According to B2GP-PLYP-D3(BJ)//ωB97X-D3(BJ), the polar dissociation of an isolated MoF(OH) molecule to MoF⁺ and OH⁻ by electron impact (remark: not checked against measurements) has a 0 K thermochemical threshold energy of 10.40 eV.

At the r2SCAN-D4//ωB97X-D3(BJ) level, the gas-phase dissociative electron attachment e⁻ + MoCl5(NHMe2) → MoCl4(NHMe2) + Cl⁻ (remark: not checked against measurements) shows a 0 K thermochemical threshold energy of -1.52 eV.

According to PBE0-D3(BJ)//ωB97X-D3(BJ), the formation of the CO⁺/PtBr2⁻ ion pair in electron collisions with free PtBr2(CO) molecules (remark: not checked against measurements) has a 0 K thermochemical threshold energy of 12.33 eV.

At the PBE0-D3(BJ)//ωB97X-D3(BJ) level, the electron-attachment-induced cleavage of vapor-phase GaFCl2 into neutral GaFCl and the atomic chlorine anion (remark: not checked against measurements) shows a 0 K thermochemical threshold energy of 0.53 eV.

According to ωB97M-V//ωB97X-D3(BJ), the ionizing electron–molecule collision e + Be(OH) → OH + Be⁺ + 2e in the gas phase (remark: not checked against measurements) has a 0 K thermochemical threshold energy of 13.48 eV.

According to CCSD(T)//ωB97X-D3(BJ), the electron-attachment-induced cleavage of vapor-phase SiOF2 into neutral SiF2 and the atomic oxygen anion (remark: not checked against measurements) has a 0 K thermochemical threshold energy of 3.84 eV.

According to CCSD(T)//ωB97X-D3(BJ), the reaction RhH(CO)2(g) + e⁻ → Rh(CO)2⁺(g) + H(g) + 2e⁻ (remark: not checked against measurements; a ground state's spin is unsure) has a 0 K thermochemical threshold energy of 10.77 eV.

According to CCSD(T)//ωB97X-D3(BJ), the gas-phase ion-pair formation e⁻ + AlMe2(SiMe3) → AlMe2⁺ + SiMe3⁻ + e⁻ (remark: not checked against measurements) has a 0 K thermochemical threshold energy of 8.25 eV.

According to CCSD(T)//ωB97X-D3(BJ), the gas-phase dissociative ionization e⁻ + ZrCl2(OMe) → ZrCl2⁺ + OCH3 + 2 e⁻ (remark: not checked against measurements) has a 0 K thermochemical threshold energy of 12.67 eV.

According to CCSD(T)//ωB97X-D3(BJ), the gas-phase dissociative ionization e⁻ + ZrCl2Br2 → ZrCl2Br⁺ + Br + 2 e⁻ (remark: not checked against measurements) has a 0 K thermochemical threshold energy of 12.01 eV.

According to B2GP-PLYP-D3(BJ)//ωB97X-D3(BJ), the gas-phase ion-pair formation e⁻ + In(OiPr) → In⁺ + OiPr⁻ + e⁻ (remark: not checked against measurements) has a 0 K thermochemical threshold energy of 7.55 eV.

At the r2SCAN-D4//ωB97X-D3(BJ) level, the polar dissociation of an isolated AsBr2 molecule to AsBr⁺ and Br⁻ by electron impact (remark: not checked against measurements) shows a 0 K thermochemical threshold energy of 8.21 eV.

At the CCSD(T)//ωB97X-D3(BJ) level, the gas-phase dissociative ionization e⁻ + BeMe2 → BeMe + CH3⁺ + 2 e⁻ (remark: not checked against measurements) shows a 0 K thermochemical threshold energy of 13.81 eV.

According to r2SCAN-D4//ωB97X-D3(BJ), the gas-phase dissociative ionization e⁻ + SiH3(OEt) → SiH2(OEt)⁺ + H + 2 e⁻ (remark: not checked against measurements) has a 0 K thermochemical threshold energy of 10.76 eV.

At the r2SCAN-D4//ωB97X-D3(BJ) level, the gas-phase dissociative ionization e⁻ + CF3C≡CF → CF3 + C2F⁺ + 2 e⁻ (parent molecule: tetrafluoropropyne) shows a 0 K thermochemical threshold energy of 16.06 eV.

At the ωB97M-V//ωB97X-D3(BJ) level, the gas-phase dissociative ionization e⁻ + Ru(CO)4(SMe2) → Ru(CO)3(SMe2) + CO⁺ + 2 e⁻ (remark: not checked against measurements) shows a 0 K thermochemical threshold energy of 15.37 eV.

According to ωB97M-V//ωB97X-D3(BJ), the polar dissociation of an isolated GeCl2Br molecule to GeClBr⁺ and Cl⁻ by electron impact (remark: not checked against measurements) has a 0 K thermochemical threshold energy of 8.23 eV.

At the PBE0-D3(BJ)//ωB97X-D3(BJ) level, the gas-phase ion-pair formation e⁻ + SiH2(OMe) → SiH(OMe)⁺ + H⁻ + e⁻ (remark: not checked against measurements) shows a 0 K thermochemical threshold energy of 10.10 eV.

At the r2SCAN-D4//ωB97X-D3(BJ) level, the gas-phase dissociative ionization e⁻ + Ru(allyl)2(CO) → Ru(allyl)(CO)⁺ + allyl + 2 e⁻ (remark: not checked against measurements) shows a 0 K thermochemical threshold energy of 9.84 eV.

At the B2GP-PLYP-D3(BJ)//ωB97X-D3(BJ) level, the gas-phase dissociative ionization e⁻ + Si(NHMe) → Si⁺ + NHMe + 2 e⁻ (remark: not checked against measurements) shows a 0 K thermochemical threshold energy of 12.15 eV.

According to B2GP-PLYP-D3(BJ)//ωB97X-D3(BJ), the gas-phase dissociative electron attachment e⁻ + TaCl4(OMe) → TaCl4 + OCH3⁻ (remark: not checked against measurements) has a 0 K thermochemical threshold energy of 2.75 eV.

At the ωB97M-V//ωB97X-D3(BJ) level, the electron-attachment-induced cleavage of vapor-phase GaH3(CO) into neutral GaH2(CO) and the atomic hydrogen anion (remark: not checked against measurements) shows a 0 K thermochemical threshold energy of 2.50 eV.

At the B2GP-PLYP-D3(BJ)//ωB97X-D3(BJ) level, the gas-phase ion-pair formation e⁻ + Zn(NHtBu) → Zn⁺ + NHtBu⁻ + e⁻ (remark: not checked against measurements) shows a 0 K thermochemical threshold energy of 9.38 eV.

According to PBE0-D3(BJ)//ωB97X-D3(BJ), the gas-phase dissociative electron attachment e⁻ + Ir(O)H → IrH⁻ + O (remark: not checked against measurements) has a 0 K thermochemical threshold energy of 3.42 eV.

According to r2SCAN-D4//ωB97X-D3(BJ), the gas-phase dissociative ionization e⁻ + C2F5CN → CF3CFCN⁺ + F + 2 e⁻ (parent molecule: pentafluoropropionitrile) has a 0 K thermochemical threshold energy of 14.58 eV.

At the r2SCAN-D4//ωB97X-D3(BJ) level, the gas-phase dissociative ionization e⁻ + BCl3(thf) → BCl2(thf)⁺ + Cl + 2 e⁻ (thf: tetrahydrofuran) (remark: not checked against measurements) shows a 0 K thermochemical threshold energy of 9.80 eV.

According to CCSD(T)//ωB97X-D3(BJ), the gas-phase dissociative ionization e⁻ + WOCl3 → WCl3 + O⁺ + 2 e⁻ (remark: not checked against measurements; some of this molecule's thresholds have a large triples correction) has a 0 K thermochemical threshold energy of 20.56 eV.

At the PBE0-D3(BJ)//ωB97X-D3(BJ) level, the gas-phase dissociative electron attachment e⁻ + GaMe2Et → GaMeEt⁻ + CH3 (remark: not checked against measurements) shows a 0 K thermochemical threshold energy of 2.19 eV.

According to ωB97M-V//ωB97X-D3(BJ), the gas-phase dissociative electron attachment e⁻ + GeEt2Cl2 → GeEt2Cl + Cl⁻ (remark: not checked against measurements) has a 0 K thermochemical threshold energy of 0.73 eV.

At the ωB97M-V//ωB97X-D3(BJ) level, the gas-phase dissociative electron attachment e⁻ + toluene → Ph + CH3⁻ (remark: not checked against measurements) shows a 0 K thermochemical threshold energy of 4.37 eV.

At the ωB97M-V//ωB97X-D3(BJ) level, gas-phase negative ion formation via e⁻ + SiOCl(OH) → SiCl(OH)⁻ + O (remark: not checked against measurements) shows a 0 K thermochemical threshold energy of 5.10 eV.

According to CCSD(T)//ωB97X-D3(BJ), the electron-attachment-induced cleavage of vapor-phase SnOI2 into neutral SnI2 and the atomic oxygen anion (remark: not checked against measurements) has a 0 K thermochemical threshold energy of 1.28 eV.